Calculated properties

A silicon dopant on an arsenic site in InGa3P3As [R3m, rhombohedral] (1-in-4 replacement) was studied in r2SCAN+rVV10, where its substitution energy equals 1.38 eV.
Si substituting for P in In4N2PAs [P3m1] (1 in 4) was studied in r²SCAN, where its substitution energy equals 1.71 eV.
Within HSE06+D3(BJ), a phosphorus dopant on a selenium site in WMoS3Se [P-3m1, trigonal] (1-in-6 replacement) (remark: doubtful: it includes the strain energy of another functional's geometry) is found to have a substitution energy of 1.46 eV.
An antimony dopant on a platinum site (site 2 of 2) in ZrTa2Pt2Se10 [P3m1, trigonal] (1-in-6 replacement) was studied in rVV10, where its substitution energy equals 0.90 eV.
Within TM, Re substituting for Ta in TaCr2 [Fd-3m] (1 in 8) (remark: doubtful: it includes the strain energy of another functional's geometry) is found to have a substitution energy of 0.75 eV.
A hydrogen dopant on an oxygen site (4-fold site) in hexagonal La2O3 [P-3m1, trigonal] (1-in-27 replacement) was studied in r2SCAN+D3(BJ)-ATM, where its substitution energy equals 5.93 eV.
Within HSE06, an antimony dopant on a bismuth site (9-fold site) in Ba7Bi3O2 [I4/mmm, tetragonal] (1-in-6 replacement) (remark: doubtful: it includes the strain energy of another functional's geometry) is found to have a substitution energy of -0.28 eV.
A platinum dopant on a rhodium site in B2 RhAl [Pm-3m, cubic] (1-in-16 replacement) was studied in HSE06, where its substitution energy equals 0.82 eV.
Within r²SCAN, a hafnium dopant on a zirconium site (next to 3 N) in Zr3CN [R3m, rhombohedral] (1-in-21 replacement) is found to have a substitution energy of -0.01 eV.
A gallium dopant on a gold site in Ni3AuC [Pm-3m, cubic] (1-in-8 replacement) was studied in r²SCAN (remark: doubtful: it includes the strain energy of another functional's geometry), where its substitution energy equals -1.43 eV.
A gallium dopant on a silicon site in HfPtSi [Pnma, orthorhombic] (1-in-8 replacement) was studied in MACE-MPA-0 (machine-learned potential), where its substitution energy equals 0.64 eV.
Ga substituting for Zn in Ti3WZn2 [P4/mmm] (1 in 8) was studied in LDA (remark: doubtful: it includes the strain energy of another functional's geometry), where its substitution energy equals -0.79 eV.
An indium dopant on an iridium site (8-fold site) in Ti2FeIr2PdAl2 [P-4m2, tetragonal] (1-in-8 replacement) was studied in PBEsol, where its substitution energy equals 3.23 eV.
Lu substituting for La in LaCuO3 [R-3c] (1 in 8) was studied in r²SCAN, where its substitution energy equals 0.80 eV.
A silicon dopant on an antimony site in LaAgSb [P6_3/mmc, hexagonal] (1-in-12 replacement) was studied in GAM (remark: doubtful: it relaxed to a cell whose proportions differ from the given one's by over 8%), where its substitution energy equals 1.02 eV.
Within HSE06, a gold dopant on a scandium site (site 1 of 2) in Sc2S3 [Fddd, orthorhombic] (1-in-16 replacement) is found to have a substitution energy of 6.74 eV.
Within r2SCAN+rVV10+SOC, In substituting for Sn (site 2 of 6) in Sn3GeSi2 [Cm] (1 in 18) (remark: doubtful: it includes the strain energy of another functional's geometry) is found to have a substitution energy of 0.21 eV.
A vanadium dopant on a tantalum site (4-fold site) in Ta2W2S7Te [P1, triclinic] (1-in-4 replacement) was studied in HSE06+D3(BJ) (remark: doubtful: it includes the strain energy of another functional's geometry), where its substitution energy equals 0.27 eV.
Within PBEsol, a molybdenum dopant on a tungsten site in MgWRh6 [P4/mmm, tetragonal] (1-in-4 replacement) is found to have a substitution energy of 0.15 eV.
Within r2SCAN+SOC, a tungsten dopant on a niobium site in Ta6Nb2CN3 [P2/m, monoclinic] (1-in-4 replacement) (remark: doubtful: it includes the strain energy of another functional's geometry) is found to have a substitution energy of 1.37 eV.
Within PBEsol, Sc substituting for Zr in ZrNbCo4 [F-43m] (1 in 4) is found to have a substitution energy of 0.03 eV.
An iron dopant on a zinc site in orthorhombic Cu2ZnSiSe4 (1-in-4 replacement) was studied in LDA (remark: doubtful: it includes the strain energy of another functional's geometry), where its substitution energy equals 1.77 eV.
Si substituting for As in La2Pd2PAsO2 [P4mm] (1 in 4) was studied in vdW-DF2 (remark: doubtful: it includes the strain energy of another functional's geometry), where its substitution energy equals -0.04 eV.
A gallium dopant on a platinum site in CuAu-type NiPt (1-in-16 replacement) was studied in PBEsol, where its substitution energy equals -1.06 eV.
Within r²SCAN, Pb substituting for Mo in MoNi5 [F-43m] (1 in 4) is found to have a substitution energy of 1.09 eV.
A silver dopant on a palladium site in Ti2Pd2Ni2InAl [P-4m2, tetragonal] (1-in-8 replacement) was studied in PBEsol, where its substitution energy equals 1.36 eV.
Within r2SCAN+rVV10, Se substituting for S (site 1 of 4) in Tl3Cu3Ta2S8 [P1] (1 in 16) is found to have a substitution energy of 0.37 eV.
Within SOGGA11, Mg substituting for Ti in Ti2ZnN [P63/mmc] (1 in 16) (remark: doubtful: it includes the strain energy of another functional's geometry) is found to have a substitution energy of 1.68 eV.
Within PBEsol, a cobalt dopant on a platinum site (12-fold site) in CaPt7Bi2P2 [I4/mmm, tetragonal] (1-in-14 replacement) is found to have a substitution energy of 1.97 eV.
C substituting for P (site 1 of 6) in InAlP2 [Pm] (1 in 12) was studied in WC (remark: doubtful: it includes the strain energy of another functional's geometry), where its substitution energy equals 3.06 eV.
Within vdW-DF-cx, an indium dopant on a titanium site (site 1 of 2) in HfTi2SiC4 [P3m1, trigonal] (1-in-8 replacement) (remark: doubtful: it includes the strain energy of another functional's geometry) is found to have a substitution energy of 3.91 eV.
Within HSE06, W substituting for Ge in Hf3Ge2 [P4/mbm] (1 in 12) is found to have a substitution energy of 3.48 eV.